Computed values

| Formula | Symmetry | System | Method | Displacement of O off the lattice site [Å] |
|---|---|---|---|---|
| iridium | Fm-3m | interstitial-substitutional N-O pair, with O replacing Ir and displaced from the ideal lattice site,, supercell of 108 sites, d(N–O) = 2.27 Å, no host neighbors in common, CN(N–Ir) = 3, CN(O–Ir) = 3 | r2SCAN meta-GGA | 1.23 |